InScSi$_2$Se$_6$ (R3) / HSE06 / calculated energy band gap 2.18 eV
SnO (P63mc) / HSE06 / calculated energy band gap 1.92 eV; vs measured: SnO (P4/nmm): band gap 0.7 eV
Hg3As4O12I2 (C2/m) / r2SCAN+rVV10 / calculated energy band gap 1.08 eV
Al$_2$MgSe$_2$S$_2$ (R-3m) / HSE06+D3 / calculated energy band gap 1.99 eV
CsAlSnO4 (P21) / r2SCAN / calculated energy band gap 3.12 eV
BiCu$_6$Ca$_6$P$_5$ (P-62m) / r2SCANh / calculated energy band gap 0.46 eV
Sc$_2$Mn$_3$Te$_3$O$_{18}$ (R32) / r2SCAN+rVV10 / calculated energy band gap 2.41 eV
Ti$_2$Rb$_2$O$_5$ (Cmce) / DD-r2SCANH with spin-orbit coupling / calculated energy band gap 7.46 eV
Sc$_2$GeSe$_4$ (Fd-3m) / HSE06 / calculated energy band gap 1.25 eV
KHf$_2$As$_3$O$_{12}$ (R-3c) / r2SCAN / calculated energy band gap 5.01 eV
Li12Mg3Hf2Zr7N18 (C2/m) / HSE06 / calculated energy band gap 2.52 eV
Zn$_3$OF$_4$ (Cmcm) / DD-r2SCANH with spin-orbit coupling / calculated energy band gap 7.07 eV